Formula, System, Method, Remark, Result
surface reaction BH3_ads → BH2_ads + H_ads on single-crystal Mo(110), -, r2SCAN+rVV10//rev-vdW-DF2, the same calculation in rev-vdW-DF2 missed its lab check, "activation energy (Ea) relative to the adsorbed reactant state 0.36 eV; transition-state level on the energy profile, with the gas-phase reactant as zero -2.82 eV"
reaction Ru(cymene)(chd)* → Ru(cyclo[C(C(CH3)2)CHCHC(CH3)CHCH])(chd)* + H* on Ru(0001) precovered with 10.1 H per nm², "1.59 nm² cell, chd: 1,3-cyclohexadiene, cymene: p-cymene", RPBE//rev-vdW-DF2, "the search may have missed a lower arrangement of the layer; the reactant is unbound in this method, so this means little", activation energy (Ea) relative to the adsorbed reactant state 0.54 eV